HSE06 hybrid DFT run on W-substitutional Lu in freestanding ML 2H-WSe2 (remark: a further charge may be stable) finished: preferred charge state when the Fermi level lies at the middle of the band gap = -1 e, highest thermodynamically stable charge state = 0.00 e, q_min (stable charge states) = -2 e
dielectric-dependent range-separated hybrid r2SCAN run on Pd adsorbed on free-standing monolayer 1T-PtS2 finished: preferred charge state when the Fermi level lies at the middle of the band gap = 0.00 e, highest thermodynamically stable charge state = 1 e, q_min (stable charge states) = -1 e